Simulation summary

O2 on Rh(111), with oxygen at 1/2 ML; BEEF-vdW (VASP, free layers: 2, k points: 12, layers: 4); activation barrier for dissociation of O2: 0.45 eV; energy change on dissociative chemisorption of O2: -1.33 eV; surface work function (WF) before interaction with the incident O2: 6.57 eV